We ran r2SCAN+rVV10 on a Ga atom (bonded to 3 C, and to O of the surface) of intact adsorbed GaMe3 on bare α-Al2O3(0001) (coverage 0.73 per nm²) (remark: at best metastable, as a reacted form is lower) and found that its min. Ga-C bond distance is 1.98 Å, its longest Ga-C bond distance is 2.20 Å, its d(Ga–O_surf) is 2.00 Å and its height along the surface normal, measured from the adsorbate-free slab's topmost heavy atom is 1.8 Å.